Computed values

Crystal  Space group  Theory  Compression modulus [GPa]
ordered MgSe0.5Te0.5  P4/mmm, #123  vdW-DF2  46
B20 CrSi  -  r2SCAN meta-GGA  225
Hf4InGaO2  P-6m2  DFT (PBEsol)  156
ordered TiCuIn0.5Ga0.5  P-6m2, #187  DFT (PBEsol)  129
NiCo5 intermetallic  P2/m, #10  DFT (PBEsol)  242
Li2NbO6P  R-3, #148  SevenNet-0 (machine-learned potential)  181
Be2P4PbSi  I-4, #82  PET-OMat-S (machine-learned potential)  75
barium gallium oxide (BaGa2O4)  I4_1/a, #88  SevenNet-l3i5 (machine-learned potential)  93
CSc4Se3  Cmmm, #65  MACE-MPA-0 (machine-learned potential)  96
ScBiSbInO6  R3  r2SCAN meta-GGA  48
calcium mercury silicide (Ca2HgSi)  Fm-3m, #225  DFT-LDA  53
CdLaAuGa  F-43m  HSE06 hybrid DFT  70
Ta2V3 intermetallic  Fmmm, #69  DFT (PBEsol)  197
titanium nickel silicide (TiNi2Si2)  I4/mmm, #139  PET-OMat-S (machine-learned potential)  163
tantalum titanium indium boride (TaTi2InB)  P4/mmm, #123  DFT (PBEsol)  154
CdILiSe  R3m, #160  DFT (PBEsol)  30